SrMg2Rh2 in I4/mmm, Pb substituting for Mg, 1 in 10 by HSE06 -> density of states within about 0.4 eV of the Fermi level 0.295 states/eV per atom
CaVB$_4$ in P6/mmm, neutral boron-site vacancy, 24-site supercell, all Δμ = 0 relative to the elemental phases by HSE06 (remark: doubtful: it includes the strain energy of another functional's geometry) -> defect formation energy 2.9 eV
RuCuAl3 in I4mm by MACE-MPA-0 (machine-learned potential) -> shear modulus (Hill average) 74.67 GPa, Young's modulus (Hill average) 192.9 GPa, elastic constant C11 212.4 GPa, elastic constant C12 125.9 GPa, elastic constant C13 107.2 GPa, elastic constant C33 293.5 GPa
half-Heusler ZrPdGe in F-43m, Ni substituting for Pd, 1 in 16 by r²SCAN -> lattice constant a 6.117 Å, mean distance from the doped site to its 8 nearest neighbours 2.577 Å, change in volume per atom -0.783 %
Ag$_2$SiTe$_3$ in Imm2 by GGA-PBEsol -> lowest optical phonon at the zone centre (negative if imaginary) 26.63 cm⁻¹
BiVO4 in Pbcn, (010) surface, 11.9 Å film by rMS-RPBEl -> electron affinity 4.5 eV
Mg$_2$NiSi (10-10) in P6$_3$/mmc, 3.5 Å slab by r²SCAN+rVV10 -> density of states within about 0.4 eV of the Fermi level 0.409 states/eV per atom
Pd$_3$Ge$_4$ (11-20) in R-3m, 5.9 Å slab by HSE06 -> density of states within about 0.2 eV of the Fermi level 0.327 states/eV per atom
CsRbHCl in R3m by SevenNet-l3i5 (machine-learned potential) -> volume 36 Å³/atom
NaBaNb$_2$O$_6$ in P4/mmm by r²SCAN -> lattice constant a 5.693 Å, lattice constant c 4.038 Å
FePd$_7$ in Fm-3m, neutral antisite iron on the palladium sublattice (next to 12 Pd), simulation box of 32 atoms by N12 -> density of states within about 0.4 eV of the Fermi level 1.243 states/eV per atom, spin polarisation near the Fermi level -34.95 %, net spin moment of the cell 24.53 μB, largest spin moment on one atom 3.193 μB
Sr$_2$HgP$_2$ in Cmc2$_1$ by r²SCAN -> lattice constant a 4.340 Å, lattice constant b 16.61 Å, lattice constant c 7.494 Å
Mn$_6$Fe$_2$Co$_3$Ge in Amm2 by GGA-PBEsol -> net moment 1.9 μB/atom
Mg5Ni in P4/mmm, (110) surface, 6.6 Å film by r²SCAN+rVV10 -> work function 3.8 eV
ZrI$_2$Br in Amm2 by LDA -> calculated band gap 0.2 eV
Nb$_3$MoRu$_2$ in P4/mmm by r²SCAN -> lattice constant a 3.188 Å, lattice constant c 9.505 Å